Calculated properties

tetragonal W3MoO12 (I4mm), under biaxial strain of -1% in the (001) plane; DFT-PBEsol (remark: doubtful); hole mass (harmonic mean over directions): 1.553 m_e
trigonal Cu2NCl (P3m1); PET-OMat-S (machine-learned potential); formation energy: 0.20 eV/atom